Calculated properties

Q: What does r2SCAN+rVV10 give for the band of the rock of CH3 bonded to Si (mixed with the antisymmetric Si-C stretch of CH3 bonded to Si; the 2nd highest in wavenumber of 3 such; 2 modes per cell) at the reacting site after the step SiMe3(NMe2) → SiMe3* + NMe2* on pristine (0001) facet of alpha-Al2O3 (simulation cell of 1.4 nm²) (remark: such values missed their lab check in r2SCAN+rVV10; the product may have lower forms)?
A: The min. harmonic freq. in the band is 777 cm-1 and the upper end of the band's harmonic frequency range is 795 cm-1.

Task: estimate the DD-r2SCAN result for a vacant O site in α-quartz germania (space group No. 152) (ground-state configuration in each charge state) (remark: not checked against measurements).
Answer: relaxation volume in charge state 0 -9.5 Å^3, slope of the defect formation energy versus biaxial strain in the (001) plane (tensile positive) for charge state 0 24 meV/%, dE_f/dε for uniaxial stress ∥ [100] (ε > 0 in tension, q = 0, min. over orientations) 2 meV/% and strain derivative of the defect formation energy for uniaxial stress along [100] (tensile strain positive), charge state 0, maximum over defect orientations 18 meV/%

Task: estimate the HSE06 on r2SCAN+rVV10 geometries result for HfO2 (Pbcn, SG 60) with tellurium at 3.12% of cation sites (no applied stress, one SQS realization with cell contents Hf31TeO64) (remark: not checked against measurements).
Answer: theoretical VBM–CBM gap (counting any defect levels) 4.69 eV

Task: estimate the PBEsol ΔSCF on r2SCAN+rVV10 geometries result for a surface C atom (bonded to 3 H, and to N of the adsorbate; 2.4 Å above the adsorbate-free surface's top heavy atom) beside reacted NF3 (split into CH3F2N (with CH3 from the slab, with no bond to the surface) and F (on Si)) on non-crystalline SiO2 carrying 4.1 Si-CH3 terminations per nm² of surface (0.69 nm⁻² coverage) (remark: its lab check passed, but had no case like this; one small patch, and a learned potential made the glass; other products may be lower).
Answer: C 1s binding energy (referenced to the vacuum level of the adsorbate-free surface, calibrated to one measured line) 291.85 eV

Task: estimate the r2SCAN+rVV10 result for (N, F) co-doped anatase TiO2 (1 N_O + 1 F_O in 16 f.u.) (stress-free orthorhombic cell (Pmm2), most stable ordering examined) (remark: not checked against measurements).
Answer: maximum deviation of nitrogen from its ideal crystallographic position 0.01 Å

Q: What does DFT-LDA give for GaN (wurtzite), Sc content 45.8% of cation sites (zero stress, one Ga26Sc22N48 special quasirandom structure (SQS), single-domain) (remark: not checked against measurements)?
A: The stiffness matrix element C11 is 274 GPa, the stiffness matrix element C12 is 152 GPa, the stiffness matrix element C13 is 135 GPa, the stiffness matrix element C33 is 174 GPa and the stiffness matrix element C44 is 76 GPa.

Q: What does r2SCAN+SOC + Boltzmann transport with a constant mean free path give for tetragonal Pt3Ge (space group No. 140) (structure optimized with r2SCAN) (remark: the same calculation in r2SCAN missed its lab check; the lattice has imaginary phonons at 295 K in one or more functionals)?
A: The ordinary R_H (B ∥ a, B → 0, 295 K) is 42.9 ×10⁻¹⁰ m³/C, the ordinary weak-field Hall coefficient at 295 K with the field along the c axis (negative for electron-like carriers) is 21.5 ×10⁻¹⁰ m³/C and the direction-averaged ordinary low-field Hall coefficient R_H at 295 K (negative for electrons) is 35.8 ×10⁻¹⁰ m³/C.

Q: What does HSE06-D3(BJ)//r2SCAN+rVV10 give for the reaction GaI* + F* + HI(g) → GaI2* + HF(g) at a top Ga atom (originally bonded to 3 F and 2 O) on (010) surface of fluorinated β-Ga2O3, 11.6 F atoms/nm² (cell area 1.37 nm²) (remark: not checked against measurements; a state may be metastable; the surface is metastable, as it has a lower form)?
A: The reaction energy ΔE for taking up the ligand is 0.06 eV.

Task: estimate the r²SCAN result for the intrinsic I_1 fault on the (0001) plane in hexagonal zinc(II) oxide (space group No. 186) (ε_⊥ = −3% (tension positive), energies as enthalpies at the resulting constant normal stress, period 48 Å) (remark: not checked against measurements).
Answer: theoretical bandgap narrowing 0.033 eV, ΔE_VBM (E_VBM minus that of the perfect crystal) 0.019 eV and conduction band offset relative to the perfect crystal (positive upward) -0.014 eV

Task: estimate the HSE06 on r2SCAN geometries result for an In atom (neighbours O at 2.07, 2.14, 2.20 and 2.21 Å; H at 1.81 Å; nearest metal Zn at 2.94 Å; 1.81 Å from the defect) at interstitial H (charge -1; as H on metal; nearest metals In at 1.8 Å, Zn at 2.3 Å, Zn at 2.6 Å, Zn at 2.7 Å and In at 3.2 Å) in amorphous In-Zn oxide (In:Zn = 1:1) (remark: such values missed their lab check, which had only other elements; a learned potential made the glass; usually not the lowest form at this charge).
Answer: ¹¹⁵In quadrupole coupling C_Q (eQV_zz/h) 435 MHz and asymmetry parameter η of the electric field gradient tensor 0.28

Task: estimate the r2SCAN+rVV10 result for planar-constrained hexagonal h-AlN with 33.3% of the cations replaced by Lu (ε_xx = ε_yy = 0% referred to the wurtzite phase's (0001) plane, one SQS realization, Al32Lu16N48) (remark: the same calculation in HSE06 missed its lab check).
Answer: theoretical VBM–CBM gap (counting any defect levels) 1.80 eV

Q: What does a mean-field microkinetic model on r2SCAN+rVV10//rev-vdW-DF2 (worse than guessing on published processes) give for plasma-free ALD of Rh metal on Rh(111) with the Rh(I) precursor CpRh(CO)2 and H2O (doses: 10 Pa for 2 s then 100 Pa for 10 s, with 5 s purges) (remark: this model missed its lab check; the model has no sink for the precursor's carbon, so any that stays limits growth; the slab's lower magnetic state isn't used; near this end, the cycles swing, perhaps falsely, and their mean is taken)?
A: The onset temperature of the ALD window in a scan from 50 to 400 °C is 400 °C.